According to r²SCAN, Ge diffusion in bulk fcc Rh (remark: this method missed its lab check) has an Em(Ge_Rh–V_Rh) of 1.48 eV.